First-principles data

* monoclinic ZrV2O6 in C2/c, no. 15: r²SCAN+U formation energy from the elements -2.9 eV/atom